{"compound": "Cl on O's site in amorphous In-Ga oxide (In:Ga = 3:1)", "system": "charge +1, as a chloride ion, with Cl bonded to In at 2.49 Å, In at 2.50 Å, In at 2.50 Å, In at 2.66 Å", "method": "r2SCAN", "remark": "a learned potential made the glass", "highest harmonic vibrational frequency of the defect atoms (host fixed) [cm-1]": 342, "Bader charge on that Cl atom [e]": -0.63}
{"compound": "a shorted capacitor of wurtzite Al0.75Sc0.25N (0001) between Zr(0001) electrodes", "system": "8 cation planes thick, ordered alloy with zigzag chains of the rarer cation, hcp Zr strained to fit the film, single domain", "method": "r²SCAN+rVV10", "remark": "not checked against measurements; an interface reacted", "out-of-plane electric field Ez inside the film (negative if antiparallel to P) [MV/cm]": 5.4}
{"compound": "α-cristobalite SiO₂(101) surface with 4.9 single silanols/nm²", "system": "etch step (*O)3SiCl + H2O(g) → (*O)2SiCl(OH) + *OH (H2O breaking the Si-O back bond), supercell cross-section 1.63 nm²", "method": "RPBE//r²SCAN+rVV10", "remark": "r2SCAN+rVV10 missed its lab check on barriers; a higher saddle may lie on the way", "activation barrier relative to the adsorbed reactants [eV]": 1.84, "transition-state energy relative to the separated reactants [eV]": 1.51, "reverse barrier height [eV]": 1.16}
{"compound": "amorphous InZnO_x (In/Zn = 2/1)", "system": "H atom (of a hydroxyl; nearest O at 0.967 and 2.45 Å; its O has In at 2.21 Å (which has 6 O), In at 2.28 Å (6 O)) at an O vacancy holding two H (charge +2; as one H on metal and a hydroxyl; the missing O was bonded to 2 In and 2 Zn; nearest metals In at 2.0 Å, Zn at 2.1 Å, In at 2.7 Å, Zn at 3.3 Å and Zn at 3.4 Å)", "method": "HSE06 on r²SCAN geometries", "remark": "such values missed their lab check, which had only other elements; a learned potential made the glass", "quadrupolar coupling C_Q(²H) [MHz]": 0.305, "EFG asymmetry parameter η": 0.01}
{"compound": "the reaction H2* → 2 H* on Si-terminated tetragonal MoSi2(112) precovered with 12.1 Si per nm²", "system": "1.24 nm² cell", "method": "r²SCAN+rVV10//rev-vdW-DF2", "remark": "the same calculation in rev-vdW-DF2 missed its lab check on clean surfaces' barriers; the surface itself rearranges; the layer rearranges into a lower form than its reference", "energy barrier for the surface reaction from the adsorbed initial state [eV]": 0.46, "reverse Ea relative to isolated adsorbed products [eV]": 2.05, "transition-state energy relative to the gas-phase reactant [eV]": 0.40}
{"compound": "MgAlSi", "space_group": "Pnma", "method": "PBEsol", "cell length a [Å]": 6.5401, "b lattice parameter [Å]": 4.0167, "c lattice constant [Å]": 8.0071}
{"compound": "Ru substituting for Cu at the Σ5 (310)[001] symmetric tilt grain boundary in θ-CuAl2", "system": "substituting for Cu 2.0 Å from the boundary plane, one solute atom per 0.91 nm²", "method": "r2SCAN", "remark": "not checked against measurements", "solute segregation energy, referenced to a substitutional site in bulk CuAl₂ (negative values favour segregation) [eV]": -0.01}
{"compound": "gas-phase reaction iPr-dad → CH3CH(CH3)NCHCHN + CH3CHCH3", "system": "iPr-dad: 1,4-diisopropyl-1,4-diazabutadiene", "method": "rev-vdW-DF2//PBE0-D3(BJ)", "remark": "not checked against measurements", "enthalpy change for the reaction at 298 K [kJ/mol]": 314.9}
{"compound": "SiH₃OH* dissociation to SiH₂OH* + H* at the (321) surface of molybdenum", "method": "RPBE//rev-vdW-DF2", "remark": "not checked against measurements", "reaction energy at infinite separation of the adsorbed species [eV]": -1.04}
{"compound": "beta-Si₃N₄", "system": "Ti substituting for Si, N↑ − N↓ equivalent to 1 μB at q = -1 and 2 μB at q = -2", "method": "HSE06", "remark": "such values missed their lab check", "emission bandwidth at 0 K for hole capture by a center of charge -2 [eV]": 0.53}
{"compound": "CH₂C* → CHC* + H* on Si-terminated HfSi(210) (b < c < a)", "method": "harmonic transition-state theory on RPBE//rev-vdW-DF2", "lg(k_fwd/s⁻¹) at 200 °C": 1.6, "lg(k_fwd/s⁻¹) at 300 °C": 3.5, "lg(k_fwd/s⁻¹) at 400 °C": 4.9, "log10 of the reverse rate coefficient in s⁻¹ per surface site at 300 °C, for unit coverages of the reacting species": 9.1}
{"compound": "bare C54-phase TiSi₂(001)", "system": "C atom (bonded to 3 H and C) of intact adsorbed C2H6, adsorbed at a surface density of 0.64 × 10¹⁴ per cm²", "method": "r²SCAN+rVV10", "remark": "the thin slab distorts; the surface is metastable, as it has a lower form", "bond length d(C-H) [Å]": 1.09, "bonded C–C distance [Å]": 1.52, "height z (z = 0 at the top heavy atom of the adsorbate-free surface) [Å]": 3.6}
{"compound": "Rh", "space_group": "Fm3̄m, cubic", "system": "P interstitial defect, P_P2 = 1 bar, solid solution only, compounds not considered", "method": "PBEsol on rescaled r²SCAN geometries", "remark": "not checked against measurements", "log₁₀ ceq (dissolved P atoms per host atom, T = 100 °C)": -3.7, "log₁₀ ceq (dissolved P atoms per host atom, T = 400 °C)": -4.3, "log₁₀ ceq (dissolved P atoms per host atom, T = 800 °C)": -4.6}
{"compound": "bare (101̄0) face of AlN", "system": "O atom (bonded to C, and to Al of the surface) of intact adsorbed HCOOH, adsorbed at a surface density of 1.08 × 10¹⁴ per cm²", "method": "PBEsol ΔSCF on r²SCAN+rVV10 geometries", "remark": "not checked against measurements; at best metastable, as a reacted form is lower", "O 1s XPS chemical shift referenced to the O atom bonded to C in the free HCOOH molecule [eV]": -3.39}
{"compound": "bare bixbyite In2O3(111)", "system": "etch step CHF3(g) → CHF2 (on 1 O) + F (on 2 In) (CHF3 breaking its C-F bond), 1.78 nm² cell", "method": "r²SCAN+rVV10", "change in the slab's outward dipole per simulation cell from the unreacted surface to the products before desorption [e Å]": -0.09}
{"compound": "H–Cu pair (neutral atoms, isolated)", "system": "lowest potential curve found, separated-atom asymptote set to zero", "method": "scalar-relativistic ωB97M-V", "remark": "not checked against measurements", "interaction energy ΔE_int at 1.2 Å [eV]": -2.177}
{"compound": "a-InGaZnO (In:Ga:Zn = 3:2:1)", "system": "O atom (neighbours Ga at 1.96 Å (which has 5 O), Ga at 1.97 Å (5 O), In at 2.21 Å (4 O), In at 2.28 Å (6 O); 3.82 Å from the defect) at an O vacancy holding one H (charge 0; as H on metal; the missing O was bonded to 1 In, 1 Ga and 1 Zn; nearest metals Ga at 1.9 Å, In at 2.0 Å, Zn at 2.3 Å, In at 2.8 Å and Ga at 3.0 Å)", "method": "HSE06 on r²SCAN geometries", "remark": "not checked against measurements; a learned potential made the glass; it may ionize in a larger cell; this form is never the stable one in HSE06", "isotropic hyperfine interaction constant of the ¹⁷O nucleus [MHz]": -68.7, "principal ¹⁷O HFCC (smallest in magnitude) [MHz]": -58.3, "oxygen-17 principal hyperfine parameter A of intermediate magnitude [MHz]": -58.4, "largest-magnitude principal component of the oxygen-17 hyperfine interaction [MHz]": -89.5}
{"compound": "V_O with added N near the a-Al₂O₃/a-InGa₃Zn₂O₈ interface", "system": "z = 0.7 Å into amorphous Al₂O₃, with z = 0 at interface 1", "method": "HISS", "remark": "one site in one model; a lower structure may be missing; includes a wider rearrangement of the stack; its depth differs with its charge; not checked against measurements", "energy required to remove the N atom to a free atom, with the Fermi level at the VBM of amorphous InGa₃Zn₂O₈ [eV]": 2.28}
{"compound": "gaseous GaH2(OMe2)", "system": "name: (dimethyl ether)dihydridogallium", "method": "ωB97M-V//ωB97X-D3(BJ)", "remark": "not checked against measurements", "adiabatic ionisation energy [eV]": 5.43}
{"compound": "PH₂ adsorbed on Si-terminated MnP-type RhSi(011) (axes b < a < c)", "method": "optB88-vdW//rev-vdW-DF2", "remark": "the same calculation in rev-vdW-DF2 missed its lab check", "formation energy (reference species: PH₃(g), H₂(g)) [eV]": -1.07}
{"compound": "reaction Ru(Me-amd)(CO)* → Ru(Me-amd)* + CO* on Ru(10-11)", "system": "Me-amd: N,N'-dimethylacetamidinate", "method": "optB88-vdW//rev-vdW-DF2", "remark": "this method puts whole depositions too far uphill; close to its periodic image, so may depend on the cell's size", "reaction energy at infinite separation of the adsorbed species [eV]": 0.02}
{"compound": "Nb₄N₃", "space_group": "I4/mmm, tetragonal", "system": "W diffusing by the vacancy mechanism, substitutional on the Nb site, paired with V_Nb", "method": "r2SCAN", "Bader charge on W in the most stable configuration [e]": 1.00, "magnetic moment of W in the lowest-energy state [Bohr magnetons]": 0.0, "relaxation volume in the lowest-energy state [Å^3]": -6.0, "minimum W-N distance in the ground state [Å]": 2.06}
{"compound": "MFM capacitor at V = 0 (film: Pca21 Hf₀.₅Zr₀.₅O₂ (001), both electrodes: W (110))", "system": "8 cation planes thick, ordered alloy, bcc W strained to fit the film, abrupt single-domain model, polarization counted from cubic fluorite, with 1/2 O removed and 1/2 F added for each outermost cation at its top interface, polarized away from the top interface", "method": "TASK on r²SCAN+rVV10 geometries", "remark": "the same calculation in HSE06 missed its lab check", "electron Schottky barrier height with polarization pointing away from the interface [eV]": 1.70, "electron barrier Φe at the interface with positive bound polarization charge [eV]": 2.26, "φBp at the interface where P points from the electrode into the film [eV]": 3.65, "hole Schottky barrier height with polarization pointing toward the interface [eV]": 3.09}
{"compound": "amorphous SiN:H network in which H makes up 20% of the atoms (Si₄₄N₆₂H₂₆ cell)", "system": "reaction Si-H + HBr → Si-Br + H2 of one molecule with one Si-H bond, a single 1.47 Å bond taken as typical, Si under attack has 1 Si–H and 3 Si–N bonds, leaving H is bonded to 1 Si", "method": "transition-state theory on r²SCAN+rVV10", "remark": "not checked against measurements; the glass is a bond-switching model; the highest of 2 saddles; rough, as the saddle's unstable mode wasn't resolved; no tunnelling or back reaction", "log10 of the frequency factor in s⁻¹ at 900 °C, zero-point term included": 12.5}